Simulation summary

* tetragonal BaIr2Ga4Ge [I4/mcm]: DFT (r2SCAN) magnetic moment 0.00 μB/atom
* Nb14Pd7Mo8Se8S32 [R3m]: DFT (r2SCAN) (remark: the magnetic order is undecided) magnetic moment 0.04 μB/atom
* monoclinic RbLa4InTe4 [P2/m]: DFT (PBEsol) magnetic moment 0.00 μB/atom
* Zr(TeO3)2 [P41212]: DFT (r2SCAN) magnetic moment 0.00 μB/atom
* W6OBr3Cl7 [R32]: r2SCAN+rVV10 magnetic moment 0.00 μB/atom
* orthorhombic SnS [Pnma]: HSE06+D3 magnetic moment 0.00 μB/atom
* rhombohedral Mg2Ni3Cu [R-3m]: DFT (r2SCAN) magnetic moment 0.00 μB/atom
* Ni12Cu2Al13Ge2 [P-3m1]: DFT (r2SCAN) magnetic moment 0.00 μB/atom
* monoclinic Mg6Se5S [C2/m]: hybrid DFT (HSE06) magnetic moment 0.00 μB/atom
* hexagonal Nb2InN [P6_3/mmc]: DFT (r2SCAN) magnetic moment 0.00 μB/atom
* hexagonal Tc33Ni9Pd22 [P-6m2]: DFT (r2SCAN) (remark: the magnetic order is undecided) magnetic moment 0.05 μB/atom
* trigonal YAgThTe4 [P31m]: r2SCAN+D4 magnetic moment 0.00 μB/atom
* monoclinic CdIn2GeN4 [Pc]: DFT (r2SCAN) magnetic moment 0.00 μB/atom
* orthorhombic SiC [Pbca]: DFT (r2SCAN) magnetic moment 0.00 μB/atom
* monoclinic LiVO3·H2O [P2_1/m]: r2SCAN+rVV10 magnetic moment 0.00 μB/atom
* tetragonal Ca4Be3(SeO4)F12 [P-4m2]: r2SCAN+rVV10 magnetic moment 0.00 μB/atom